Simulation summary

triclinic KCa2La2Fe2TiSbO12 [P-1, No. 2]
functional: r2SCAN, from the elastic constants
longitudinal sound speed of a polycrystal: 5.19 km/s
shear sound speed of a polycrystal: 3.09 km/s
Debye temperature from the elastic constants: 421 K

InGaTa4Te4 [C2/m]
functional: r2SCAN, from the elastic constants
longitudinal sound speed of a polycrystal: 2.42 km/s
shear sound speed of a polycrystal: 1.37 km/s
Debye temperature from the elastic constants: 132 K

triclinic Sc2Zr5GeSe14 [P-1, No. 2]
functional: r2SCAN, from the elastic constants
longitudinal sound speed of a polycrystal: 3.59 km/s
shear sound speed of a polycrystal: 2.15 km/s
Debye temperature from the elastic constants: 224 K